First-principles data

reaction MoF6* + B* → MoF5* + BF* on the Mo(110) surface
functional: RPBE//rev-vdW-DF2
remark: this method puts whole depositions too far uphill; an adsorbed state has a lower form, perhaps behind a barrier
reaction energy (each species adsorbed separately): -2.17 eV

H transfer from CH3CH2OH* to Me-amd* to form HMe-amd* and CH3CH2O* on Ru(0001), HMe-amd: N,N'-dimethylacetamidine, Me-amd: N,N'-dimethylacetamidinate
functional: r2SCAN+rVV10//rev-vdW-DF2
remark: not checked against measurements
reaction energy (each species adsorbed separately): -0.43 eV